Computed values

At the DFT-PBEsol level, Ni8B3C (space group P422) shows a density of electronic states g(E) within roughly 0.4 eV on either side of the Fermi level of 0.627 states/eV per atom. At the r2SCAN+D3(BJ) level, TaNbS4 (space group Pc) (remark: doubtful: the cells may differ in a second way, such as a distortion that only some of them made, so their differences needn't come from the stated change) shows a density of electronic states g(E) within roughly 0.4 eV on either side of the Fermi level of 0.635 states/eV per atom and an energy relative to the ordered Pm structure of 2.554 meV per atom. At the HSEsol level, anticotunnite Mg2Si shows a density of electronic states g(E) within roughly 0.4 eV on either side of the Fermi level of 0.134 states/eV per atom. According to DFT-PBEsol, In4Sb3PS4 (space group Cm) (in the In4As3PS4 lattice) has a density of electronic states g(E) within roughly 0.4 eV on either side of the Fermi level of 0.236 states/eV per atom. At the DFT-PBEsol level, Ag3BiSe4 (space group Pmn2_1) shows a density of electronic states g(E) within roughly 0.4 eV on either side of the Fermi level of 0.624 states/eV per atom and a total energy with respect to the Pc structure of -10.41 meV per atom. At the DFT-PBEsol level, Sr3NiSb2O9 (space group P-3m1) shows a density of electronic states g(E) within roughly 0.4 eV on either side of the Fermi level of 0.282 states/eV per atom, a DOS spin polarization near EF of -53.54 % and a largest on-site spin moment of 1.542 μB. At the DFT-PBEsol level, Co4RhNiAl6 (space group Imm2) (uniaxially strained by +1% along [001], zero transverse strain) shows a density of electronic states g(E) within roughly 0.4 eV on either side of the Fermi level of 0.518 states/eV per atom, a DOS spin polarization near EF of 6.53 %, a largest on-site spin moment of 0.209 μB, a total energy per atom referenced to zero strain of 1.215 meV per atom and a uniaxial stress σ (positive in tension) of 3.323 GPa. According to DFT-r2SCAN, TiVSn2S8 (space group P-3m1) has a density of electronic states g(E) within roughly 0.4 eV on either side of the Fermi level of 0.244 states/eV per atom, a DOS spin polarization near EF of 71.53 % and a largest on-site spin moment of 1.266 μB. At the DFT-PBEsol level, CMn2 (space group C2/m) (spins up-down-up-down) shows a density of electronic states g(E) within roughly 0.4 eV on either side of the Fermi level of 1.105 states/eV per atom, a largest on-site spin moment of 1.463 μB and a relative total energy (ferromagnetic start = 0) of 42.16 meV per Mn atom. According to DFT (LDA), Zr4NiGa (space group P4/mcc) (at p = 3 GPa) has a density of electronic states g(E) within roughly 0.4 eV on either side of the Fermi level of 1.242 states/eV per atom. According to DFT-PBEsol, Mo6MnFeAl4C4 (space group Cm) has a density of electronic states g(E) within roughly 0.4 eV on either side of the Fermi level of 0.547 states/eV per atom, a DOS spin polarization near EF of -18.64 % and a largest on-site spin moment of 1.549 μB. According to DFT-PBEsol, Fe5CoRh2 (space group P4_2/mmc) has a density of electronic states g(E) within roughly 0.4 eV on either side of the Fermi level of 0.810 states/eV per atom, a DOS spin polarization near EF of -42.15 %, a G_VRH of 98.38 GPa, an E_Hill of 256.4 GPa, a highest Γ-point phonon frequency of the simulation cell of 308.2 cm-1 and a largest on-site spin moment of 2.936 μB. At the r2SCAN+rVV10 level, Zr3MoSe2Te6 (space group P2/m) shows a density of electronic states g(E) within roughly 0.4 eV on either side of the Fermi level of 0.514 states/eV per atom. At the DFT-r2SCAN level, Au6In5Bi (space group R32) (ε_[1-100] = +4.5%, uniaxial) shows a density of electronic states g(E) within roughly 0.4 eV on either side of the Fermi level of 0.357 states/eV per atom and a uniaxial stress σ (positive in tension) of 2.122 GPa. According to DFT (LDA), AgCd5 (space group I4/mcm) has a density of electronic states g(E) within roughly 0.4 eV on either side of the Fermi level of 0.319 states/eV per atom. At the DFT-PBEsol level, Na6CrS4 (space group P6_3mc) (spin polarisation off) shows a density of electronic states g(E) within roughly 0.4 eV on either side of the Fermi level of 0.834 states/eV per atom and a total energy with respect to the ferromagnetically initialized calculation of 1539 meV per Cr atom.